DFT results

Compound & System & Theory & Remark & Initial-state chemical shift of the In 1s binding energy from its mean in the defect-free film [eV] & Initial-state In 1s core-level binding energy shift relative to the same atom in the defect-free structure [eV] \\
\hline
amorphous In$_{2}$O$_{3}$ & In atom (neighbours O at 2.05, 2.12, 2.16, 2.18 and 2.20 Å; nearest metal In at 3.17 Å; 2.13 Å from the defect) at an O vacancy (charge +2; the missing O was bonded to 4 In; nearest metals In at 2.1 Å, In at 2.1 Å, In at 2.6 Å, In at 3.0 Å and In at 3.5 Å) & DFT (r2SCAN) & not checked against measurements; a learned potential made the glass; without the cell's charged background, about 0.2 eV higher per unit of positive charge; with the core hole its sign may differ & 0.22 & 0.43 \\